Calculated properties

According to CCSD(T)//ωB97X-D3(BJ), the gas-phase dissociative electron attachment e⁻ + SiMe3(NHMe) → SiMe3 + NHMe⁻ (remark: not checked against measurements) has a 0 K thermochemical threshold energy of 3.94 eV.
At the ωB97M-V/SMD//B3LYP-D4 with no outer waters level, the neutral complex [Ti(HCO$_3$)(OH)$_3$(H$_2$O)$_2$] in water (distorted octahedral, singlet, ligand bound by 1 O, protonated at O; ligand, in any protonation state: carbonate) shows a Wiberg bond index between Ti and the ligand O atom of 0.38, a smallest Ti–O(hydroxide) Wiberg bond index (WBI) of 0.94, a greatest Wiberg bond index from Ti to a hydroxido ligand of 1.09, a minimum titanium–water Wiberg bond index of 0.24 and a highest Wiberg bond index (WBI) between Ti and a coordinated water molecule of 0.25.
At the r2SCAN-D4//ωB97X-D3(BJ) level, gaseous Nb(OH)2⁺ (triplet, cation of: dihydroxoniobium) (remark: the singlet is spin-contaminated, so the true gap is probably about twice this) shows a S–T gap E$_{singlet}$ − E$_{triplet}$ (without ZPVE) of 0.07 eV.
According to r2SCAN+rVV10, the reaction C=C + HF → C(F)-CH of one molecule with one C=C bond in hydrogenated amorphous carbon (a-C:H) with 36% H (modelled as C96H54) (at one 1.35 Å bond picked for a low transition state, with the attacked C bonded to 3 C, and the double bond's other C to 3 C at angles of 109° and 115° to the bond) (remark: this method missed its lab check on reaction energies; the glass is a bond-switching model) has an energy change on reaction, starting from the free gas and the gas-free glass (negative when favoured) of -0.08 eV.
According to r2SCAN+SOC + Boltzmann transport with a constant relaxation time, MgCu$_4$Sn in F-43m (r²SCAN geometry) (remark: the same calculation in r2SCAN missed its lab check on Hall coefficients for a constant mean free path; the mean Hall coefficient's sign depends on the scattering that is assumed) has an ordinary R$_H$ (295 K, B → 0) of -2.48 ×10⁻¹⁰ m³/C.
At the PBE0-D3(BJ)//ωB97X-D3(BJ) level, the gas-phase dissociative electron attachment e⁻ + nacnac → CH3NCCHC(CH3)NCH3 + CH3⁻ (parent molecule: the neutral radical of the N,N'-dimethyl-2,4-pentanediiminato ligand) (remark: not checked against measurements) shows a 0 K thermochemical threshold energy of 1.86 eV.
According to r2SCAN+rVV10, one Mo atom coadsorbed with 0.25 monolayer of C on Cu(100) (remark: the added element's arrangement is assumed) has a nearest-neighbour distance to C at the saddle point for the most facile hop of 1.83 Å, an elevation above the unadsorbed surface's outermost atom at the activated state of the easiest hop of 1.64 Å, a QTAIM (Bader) charge at the saddle point of the lowest-barrier hop of 0.74 e and a magnitude of the Hirshfeld atomic spin population N↑ − N↓ of the adatom at the easiest hop's saddle point of 2.49 μB.
At the r2SCAN + a Boltzmann size-effect model level, B20 RhSi in P213 (averaged over orientations, single crystal with fully diffuse surfaces) (remark: not checked against measurements; its bulk resistivity comes from a calculation that missed its lab check; leaves out conduction by topological surface states) shows a film resistivity ρ at t = 5 nm, T = 295 K of 143 μΩ-cm, a film resistivity ρ at t = 10 nm, T = 295 K of 106 μΩ-cm, a film resistivity ρ at t = 20 nm, T = 295 K of 85.7 μΩ-cm and a film resistivity ρ at t = 50 nm, T = 295 K of 72.5 μΩ-cm.